1. monoclinic ZrO2 (P21/c), C–Nb defect pair (C_O–Nb_Zr), charge -2, spin 1/2, on the O site with 4 Zr at a mean 2.21 Å, about C1 symmetry, nucleus: Nb with 1 C at 2.02 Å and 6 O at 2.10 to 2.33 Å, part of the defect and with the most spin: r2SCAN on HSE06 geometries (remark: not checked against measurements; the sign means little, as η is near 1) ⁹³Nb quadrupolar coupling constant (CQ) 94.4 MHz